First-principles data

We ran HSE06-D3(BJ)//r2SCAN+rVV10 on trichloro(cyclopentadienyl)hafnium adsorbed on a full inhibitor layer of acetic acid (bound by AcOH + OH* → C2H3O2* + H2O; 6.7 per nm²), less one molecule per cell, on a-HfO2 with a surface OH coverage of 6.7 per nm² (1.19 nm² surface unit cell) (remark: not checked against measurements; includes a rearrangement of the surface; one patch of a glass that a learned potential made) and found that its molecular ΔE_ads (negative for binding) is -1.27 eV.

When tetrakis(dimethylamido)hafnium adsorbed on a full inhibitor layer of diethyl disulfide (bound by Et2S2 → 2 C2H5S*; 2.7 per nm²), less one molecule per cell, on clean W(110) (1.48 nm² surface unit cell) is calculated with optB88-vdW//r2SCAN+rVV10 (remark: not checked against measurements), the molecular ΔE_ads (negative for binding) is -1.13 eV.

We ran r2SCAN+rVV10 on dimethylbis(methylcyclopentadienyl)hafnium adsorbed on a full inhibitor layer of aniline (bound by aniline → C6H6N* + ½ H2; 1.9 per nm²), less one molecule per cell, on clean Ru(0001) (1.57 nm² surface unit cell) (remark: not checked against measurements) and found that its molecular ΔE_ads (negative for binding) is -2.28 eV.

When H2 adsorbed on TiN(111) covered by a full O layer sitting where the next N layer would be, one-third H-terminated, with the O-MoOF3* formed by O-H* + MoOF4 → O-MoOF3* + HF (0.93 nm² surface unit cell) is calculated with rev-vdW-DF2//r2SCAN+rVV10 (remark: not checked against measurements), the molecular ΔE_ads (negative for binding) is -0.11 eV.